{"formula": "entrance-channel complex of the gas-phase Ti(OH)I₃ + H₂O → Ti(OH)₂I₂ + HI protolysis", "case": "in the singlet electronic state", "xc": "ωB97M-V//ωB97X-D3(BJ)", "remark": "not checked against measurements; a structure keeps a stray imaginary mode", "enthalpy relative to the separated reactants at 298 K [kJ mol⁻¹]": -40.8}
{"formula": "reaction Rh(acac)(CO)2* → Rh(CO)2* + acac* on Rh(211) precovered with 1.7 acac per nm²", "case": "1.78 nm² cell, acac: acetylacetonate", "xc": "optB88-vdW//rev-vdW-DF2", "remark": "the same calculation in rev-vdW-DF2 missed its lab check on clean surfaces' barriers; it binds differently on the clean surface", "TS energy shift, covered minus clean surface, gas-referenced [eV]": 1.08}
{"formula": "pristine am-Al₂O₃ surface", "case": "F atom (bonded to W; one of 4 alike) of intact adsorbed WF6, at a coverage of 0.90/nm²", "xc": "r2SCAN ΔSCF on r2SCAN+rVV10 geometries", "remark": "not checked against measurements; one small patch, and a learned potential made the glass; partly dissociated, with a bond stretched by over 18%; at best metastable, as a reacted form is lower; less sure, as electrons probably drifted into a level that the hole pulls down", "F 1s XPS chemical shift referenced to the F atom bonded to W in the free WF₆ molecule [eV]": -1.69, "F 1s BE shift due to final-state effects, referenced to F bound to W in WF₆ vapor [eV]": -0.99}
{"formula": "polar orthorhombic (Pca21) HfO2 with La on 6.25% of the cation sites and compensating vacancies on 1.56% of the O sites, with the dopants filling adjacent cation planes in turn, normal to the polar phase's b axis", "case": "stress-free, Hf30La2O63 cell, uniform polarization reversal with the polar and spacer layers swapping roles", "xc": "r2SCAN+rVV10", "remark": "another path to the same state is lower", "transition-state cell volume normalized per cation site [Å³]": 35.94, "theoretical band gap (at the transition state) [eV]": 3.97}
{"formula": "gas-phase ion-pair formation e⁻ + ScCl2(OtBu) → ScCl2⁻ + OtBu⁺ (rearranged) + e⁻", "xc": "PBE0-D3(BJ)//ωB97X-D3(BJ)", "remark": "not checked against measurements", "thermodynamic energy threshold E_thr at 0 K [eV]": 9.53}
{"formula": "Dy₂O₃ (dysprosium oxide)", "sg": "Ia3̄, cubic", "case": "Ba_Dy defect, Wyckoff 8a site, 6-fold coordinated by O, mean neighbour distance 2.28 Å", "xc": "DD-RSH-CAM", "d_min(Ba–O), q = +1 [Å]": 2.52, "Ba off-site displacement, q = +1 [Å]": 0.14, "d_min(Ba–O), q = -1 [Å]": 2.53, "Ba off-site displacement, q = -1 [Å]": 0.01}
{"formula": "TiN(111) with NH adsorbed at 100% of the lattice positions that the next N atoms would occupy", "case": "F atom (bonded to B; accepting an H bond from N; one of 3 alike) of intact adsorbed BF3, at a coverage of 1.08/nm²", "xc": "PBEsol ΔSCF on r2SCAN+rVV10 geometries", "remark": "its lab check passed, but had no case like this; an idealized termination", "BE(F 1s) relative to the Fermi edge with single-line experimental calibration [eV]": 685.72}
{"formula": "GaN (gallium nitride)", "case": "Re_Ga defect, charge +3, spin 1/2, about Cs symmetry, nucleus: Ga with 4 N at 1.91 to 2.05 Å, 3.28 Å from the atom with the most spin, mean of 4 alike", "xc": "PBEsol on HSE06 geometries", "remark": "the isotropic part lacks core polarization", "isotropic hf interaction constant a of ⁶⁹Ga [MHz]": 70.9, "b(⁶⁹Ga) (axial hf term, A∥ = a + 2b) [MHz]": 6.52}
{"formula": "a-InGaZnO (In:Ga:Zn = 1:2:1)", "case": "O atom (bonded to 1 Ga and 2 Zn; 3.50 Å from the defect) at interstitial H (charge -1; as a hydroxyl; nearest metals In at 2.6 Å, In at 2.6 Å, Ga at 2.7 Å, Ga at 2.8 Å and Ga at 3.0 Å)", "xc": "r²SCAN", "remark": "such values missed their lab check; a learned potential made the glass; metals trap two of the electrons, and in HSE06 such forms are almost never as stable as charge +1; includes a lasting rearrangement of the glass", "oxygen-17 quadrupolar coupling C_Q [MHz]": 4.35, "EFG asymmetry parameter η": 0.48}
{"formula": "OH on Se's site in free-standing monolayer SnSe (puckered)", "xc": "HSE", "remark": "such values missed their lab check", "(-/+) thermodynamic transition level above the valence band edge [eV]": 1.07, "(-/+) thermodynamic transition level below the conduction band edge [eV]": 0.53, "(+1/-1) transition level referenced to vacuum [eV]": -3.71}
{"formula": "bixbyite indium oxide", "sg": "Ia3̄, cubic", "case": "Zn_In defect, on In bonded to 6 O at 2.19 Å on average, magnetization 1 μB per cell at charge 0 and 0 μB per cell at charge -1, not the lowest-energy form at charge 0", "xc": "r²SCAN", "remark": "the same atoms are lower as another defect", "total mass-weighted distortion ΔQ (0/-1) [amu^½ Å]": 1.32, "largest atomic displacement between the 0 and -1 charge states [Å]": 0.10}
{"formula": "extra O atom at an interstitial site near the amorphous Al₂O₃/amorphous In₃GaZn₂O₈ interface", "case": "3.6 Å into the amorphous Al2O3 from interface 1, bonded to 1 Al + 1 In + 1 O at charge +1, bonded to 3 Al at charge -2", "xc": "HSE", "remark": "one site in one model", "total spin moment in charge state -1 [Bohr magnetons]": 1, "distance from the O atom to its nearest bonded neighbor, Al, in the -1 charge state [Å]": 1.867, "partial charge of the oxygen atom from intrinsic atomic orbitals, charge state -1 [e]": -0.56, "Hirshfeld spin moment of the O atom carrying the most spin, charge state -1 [Bohr magnetons]": 0.68}
{"formula": "alpha-molybdenum ditelluride", "case": "Alᵢ defect", "xc": "r2SCAN+rVV10", "Bader charge of the Al atom in charge state -1 [e]": 2.14}
{"formula": "rocksalt-structured GaN with 8.33% of its cation sites taken by Li and 16.7% by Ti", "case": "zero pressure, one Ga₃₆Ti₈Li₄N₄₈ SQS", "xc": "r2SCAN+rVV10", "remark": "the same calculation in HSE06 missed its lab check", "theoretical band gap (counting any defect levels) [eV]": 1.56}
{"formula": "Si(100)-(2×1), with one H on each dimer atom", "case": "band of the antisymmetric C-H stretch of CH2 bonded to two C (mixed with the antisymmetric C-H stretch of CH2 bonded to C and Si; one mode per cell) at the reacting site after the step Si-H* + Si(nPr)(OMe)3 → Si-Si(nPr)(OMe)2* + MeOH, 1.2 nm² cell", "xc": "GGA-PBEsol", "remark": "not checked against measurements; the product may have lower forms", "integrated IR absorption intensity per cell, polarised along the surface normal [km/mol]": 0.9}
{"formula": "amorphous In-Zn oxide (In:Zn = 1:1)", "case": "O atom (bonded to 3 In and 1 Zn; 3.60 Å from the defect) at an O vacancy (charge +2; the missing O was bonded to 4 In; nearest metals In at 2.2 Å, In at 2.3 Å, In at 2.4 Å, In at 2.8 Å and Zn at 3.2 Å)", "xc": "r²SCAN", "remark": "such values missed their lab check; a learned potential made the glass", "oxygen-17 quadrupolar coupling C_Q [MHz]": 2.41, "EFG asymmetry parameter η": 0.27}
{"formula": "Al(N(CH3)2)3 adsorbed on Al/Ni-terminated NiAl(110) precovered with 1.2 iPr-amd per nm²", "case": "1.64 nm² cell, iPr-amd: N,N'-diisopropylacetamidinate", "xc": "RPBE//rev-vdW-DF2", "remark": "the same calculation in rev-vdW-DF2 missed its lab check on clean surfaces", "adsorption energy ΔE_ads (exothermic negative) [eV]": 1.32, "coverage-induced change in adsorption energy from the clean surface (positive if weaker) [eV]": 2.07}
{"formula": "bare β-Ga₂O₃ (010) surface", "case": "N atom (bonded to O of the surface) of reacted NF3 (split into NO (with O from the slab, with no bond to the surface) and 3 × F (on Ga)), at a coverage of 0.73/nm²", "xc": "r2SCAN ΔSCF on r2SCAN+rVV10 geometries", "remark": "not checked against measurements; the surface is metastable, as it has a lower form; other products may be lower; less sure, as electrons probably drifted into a level that the hole pulls down; functionals disagree widely", "ΔEB(N 1s) relative to N bound to 3 F in NF₃(g) [eV]": -4.73, "final-state effect on the N 1s core-electron binding energy shift from N bonded to 3 F in gaseous NF₃ [eV]": -3.78}
{"formula": "bcc Mo(110) / ThSi2-type LaSi2(100) junction", "case": "stack given from the bottom upwards, 26:3 matched surface cells, coherency strain up to 1.4%, azimuthal misorientation 7° between successive crystals' close-packed rows", "xc": "r²SCAN", "remark": "this method missed its lab check; an idealized interface; a layer is distorted or partly rebuilt; a lower structure may exist", "Wad of the Mo/LaSi₂ interface with Mo below [J/m^2]": 2.84}
{"formula": "Si4O5N2 on Si(001)", "case": "Si atom (bonded to 1 H at 1.61 Å and 3 Si at 2.34 to 2.38 Å; bonded to the added H; 4.6 Å into the Si from the interface) at interstitial H (charge +1; 5.4 Å into the Si from the interface) in a stack", "xc": "HSE06 ΔSCF", "remark": "atoms' shifts narrowly missed their lab check; one small model of the interface; the frozen core made Si's shifts 12% too large in test molecules", "Si 2p core-level shift relative to the same atom in the defect-free structure [eV]": 1.04}
{"formula": "vacuum-separated Hf₀.₅Zr₀.₅O₂ (010) slab containing 6 cation planes and constructed from the non-centrosymmetric orthorhombic structure (space group Pca2_1)", "case": "polar axis c, Hf and Zr in alternate planes, 2×1 cell, bare, doped with 1 Si for Hf per 53 Å² cell, dopants in the outermost cation layer", "xc": "r2SCAN+rVV10", "remark": "not checked against measurements", "Si dopant formation energy with α-cristobalite as the source and m-HfO₂ as the sink [eV per Si]": -0.261, "change in vacuum-level discontinuity on dopant incorporation (surface near the dopants minus remote surface) [eV]": -0.17}
{"formula": "vitreous MgAl₂O₄", "case": "one He atom, at one cell's bottleneck, in a ring of 4 Al and 4 O atoms, centred 1.67 Å from the nearest atom of the undisturbed glass, closest contact He to Al 2.00 Å", "xc": "r2SCAN+rVV10", "remark": "a learned potential made the glass; bonds of the glass change", "distance covered in the barrier-crossing hop [Å]": 4.2, "maximum displacement of any glass atom between the initial and final states of the hop [Å]": 0.2, "single-hop migration barrier from the shallower site (coarser settings) [eV]": 0.91, "migration energy Em for that individual jump from its deeper side, computed with coarser settings [eV]": 0.95}
{"formula": "CH₂CCH* → CH₂C* + CH* on Al-terminated Ni₂Al₃(101̄1)", "xc": "r2SCAN+rVV10//rev-vdW-DF2", "remark": "the same calculation in rev-vdW-DF2 missed its lab check; a much lower path may exist", "activation energy (Ea) relative to the adsorbed reactant state [eV]": 2.04}
{"formula": "gaseous CuCp(N2)", "case": "name: (cyclopentadienyl)(dinitrogen)copper", "xc": "binary-encounter-Bethe (BEB) theory on G0W0 levels//ωB97X-D3(BJ)", "remark": "not checked against measurements", "total electron-impact ionization cross section at 50 eV [Å²]": 17.0, "total electron-impact ionization cross section at 70 eV [Å²]": 18.5, "total electron-impact ionization cross section at 100 eV [Å²]": 18.5, "total electron-impact ionization cross section at 200 eV [Å²]": 15.7, "total electron-impact ionization cross section at 500 eV [Å²]": 9.95, "total electron-impact ionization cross section at 1000 eV [Å²]": 6.27}
{"formula": "ferroelectric lithium niobate", "sg": "R3c, rhombohedral", "case": "Pb_Nb defect", "xc": "r²SCAN", "d_min(Pb–O), q = +1 [Å]": 2.06, "Pb off-site displacement, q = +1 [Å]": 0.10, "d_min(Pb–O), q = -1 [Å]": 2.08, "Pb off-site displacement, q = -1 [Å]": 0.01, "d_min(Pb–O), q = -3 [Å]": 2.28, "Pb off-site displacement, q = -3 [Å]": 0.16}
{"formula": "polar orthorhombic hafnium oxide", "sg": "Pca2₁, orthorhombic", "case": "In_Hf defect, charge +1, spin 1, about C1 symmetry, nucleus: O with 2 Hf at 2.12 to 2.18 Å, 1 In at 2.33 Å and 1 O at 2.42 Å, with the most spin", "xc": "r2SCAN on HSE06 geometries", "remark": "a lower, rearranged state exists; the electron may be partly the host's own; in a test radical the isotropic part was over 25% off the all-electron value", "¹⁷O isotropic hyperfine coupling constant [MHz]": -39.3, "anisotropic part b of the ¹⁷O hyperfine interaction (A∥ = a_iso + 2b) [MHz]": -47.7}
{"formula": "bare Co(0001) surface", "case": "ordered monolayer of the thiol C18H38S (R-SH → RS* + ½ H2, R = octadecyl), 5.44 molecules/nm², 2 per cell", "xc": "optB88-vdW on rev-vdW-DF2 geometries", "remark": "not checked against measurements; uncertain by about 0.2 μB", "adsorbate-induced shift in the spin moment of the FM slab [μB per molecule]": -0.5}
{"formula": "single N-for-O substitution in an amorphous oxide with cation composition In:Ga:Zn = 2:3:1", "case": "O site, d(Ga–O) = 1.81, 1.87 Å and d(In–O) = 2.25 Å in the defect-free cell", "xc": "HSE06 (relaxed in HSE06)", "remark": "a learned potential made the glass; not checked against measurements, and a related check on crystals missed; one site in one model", "correlation energy U [eV]": -0.78}
{"formula": "isolated W adatom on Au(111) under 1.5% biaxial compressive strain", "xc": "r2SCAN+rVV10", "remark": "the adatom is metastable, as it's lower once it enters or rearranges the surface", "adatom–Au bond length (shortest) at the most stable site [Å]": 2.63, "had at the global-minimum site (zero at the clean surface's outermost atom) [Å]": 1.98, "Bader charge at the preferred adsorption site [e]": 0.66, "magnitude of the adatom's Hirshfeld magnetic moment (spin only) at the lowest-energy site [Bohr magnetons]": 3.68}
{"formula": "reaction Ti(CH3)2Cp2(g) + SiCl4(g) → TiSi(s) + 6 C2H2(g) + 4 HCl(g)", "xc": "RPBE//rev-vdW-DF2", "remark": "this method missed its lab check, putting depositions too far uphill", "ΔE_elec of reaction [eV]": 15.15, "ΔG_rxn (200 °C, each gas at 1 bar) [eV]": 8.28, "ΔG_rxn (300 °C, each gas at 1 bar) [eV]": 7.02, "ΔG_rxn (400 °C, each gas at 1 bar) [eV]": 5.77}
{"formula": "InAlP₂ in space group P-4m2 doped to 6.8×10²⁰ cm⁻³ with Se on the P sublattice (3.12% of sites)", "case": "ordered alloy, neutral dopants in a periodic supercell, undoped r2SCAN lattice parameters, without SOC", "xc": "TASK on r2SCAN geometries", "remark": "the same calculation in HSE06 missed its lab check; the sampled k-points may miss some valleys", "electron optical effective mass (undoped host, same electron concentration, jellium background) [m₀]": 0.472, "unscreened plasma energy ħω_p of the undoped host at the same electron density in jellium [eV]": 1.41}
{"formula": "a-InGaZnO (In:Ga:Zn = 3:2:1)", "case": "O atom (bonded to 2 In and 2 Ga; 2.39 Å from the defect) at interstitial H (charge -1; as H on metal; nearest metals In at 1.8 Å, In at 1.9 Å, Zn at 3.0 Å, In at 3.2 Å and Ga at 3.2 Å)", "xc": "r²SCAN", "remark": "such values missed their lab check; a learned potential made the glass; usually not the lowest form at this charge; includes a lasting rearrangement of the glass", "oxygen-17 quadrupolar coupling C_Q [MHz]": -2.51, "EFG asymmetry parameter η": 0.88}